Calculated properties

Task: estimate the r2SCAN+rVV10 result for the band of the O-H stretch of weakly hydrogen-bonded OH bonded to Si (the higher in wavenumber of 2 such; 2 modes per cell) at the reacting site before the step Ge-O-H* + HfCl4 → Ge-O-HfCl3* + HCl (earlier: GeCl4 binds at O-H and loses Cl as HCl, then H2O replaces the grafted group's Cl with OH, releasing HCl (three times)) on SiO2(101) (α-cristobalite, 4.9 single silanols/nm²) (1.6 nm² cell) (remark: such values missed their lab check in r2SCAN+rVV10).
Answer: intensity-weighted mean harmonic frequency 3764 1/cm and harmonic vibrational frequency upon H-to-D isotopic substitution 2742 1/cm

Task: estimate the HISS result for the Ta(Hf)–H(i) complex in m-HfO2 (net spin 1 μB at charge +1 and 0 μB at charge 0, in a metastable form at charge +1) (remark: one charge is never the lowest (negative U)).
Answer: mass-weighted atomic displacement between the relaxed +1 and 0 charge states 5.10 amu^½ Å and ΔR_max between charge states +1 and 0 1.08 Å